DFT results

Calculations on SnAgBaNaS₄ in I-4, tetragonal with OFR2 yield a calculated largest Eg near the Fermi energy of 1.276 eV and a calculated highest occupied to lowest unoccupied eigenvalue gap of 1.276 eV.
Calculations on neutral Oᵢ in thorium iron hydride (ThFeH₆) in R-3m, rhombohedral (cell size N_atoms = 32) with DFT-HSE06 yield a calculated largest Eg near the Fermi energy of 3.286 eV and a calculated highest occupied to lowest unoccupied eigenvalue gap of 3.286 eV.
Calculations on Ga_Si (site 2 of 2) in α-strontium metasilicate in C2/c, monoclinic (on 1 of 6 sublattice sites) with DFT-HSE06 (remark: doubtful: the cell isn't fully relaxed) yield a calculated largest Eg near the Fermi energy of 4.247 eV, a calculated highest occupied to lowest unoccupied eigenvalue gap of 1.707 eV, a net μ_spin per cell of 1 μB and a largest local spin magnetic moment μ_spin of 0.796 μB.
With DFT-HSE06, we obtain for a neutral I vacancy (site 1 of 2) in BaSrTl2I6 in R3 (30-atom cell) a calculated largest Eg near the Fermi energy of 2.582 eV, a calculated highest occupied to lowest unoccupied eigenvalue gap of 0.813 eV, a net μ_spin per cell of 1 μB and a largest local spin magnetic moment μ_spin of 0.177 μB.
Calculations on Pb substituting for Ga in GaAl4N5 in I4/m (1 in 4) with DFT-PBEsol yield a calculated largest Eg near the Fermi energy of 1.636 eV and a calculated highest occupied to lowest unoccupied eigenvalue gap of 0.000 eV.
Calculations on Zn_Ga in Ba₃Ga₃Si₂TaO₁₄ in P321, trigonal (on 1 of 6 sublattice sites) with DFT-PBEsol yield a calculated largest Eg near the Fermi energy of 3.843 eV and a calculated highest occupied to lowest unoccupied eigenvalue gap of 0.000 eV.
With DFT-HSE06, we obtain for F_O (site 1 of 4) in magnesium metasilicate in Imm2, orthorhombic (on 1 of 18 sublattice sites) a calculated largest Eg near the Fermi energy of 5.853 eV and a calculated highest occupied to lowest unoccupied eigenvalue gap of 0.000 eV. As measured, undoped MgSiO3 (enstatite, Pbca) has a band gap of 8.8 eV (300 K, normal-incidence specular reflectance).
Calculations on Y2Si2O7 in P21/m with HISS yield a calculated largest Eg near the Fermi energy of 8.053 eV and a calculated highest occupied to lowest unoccupied eigenvalue gap of 8.053 eV.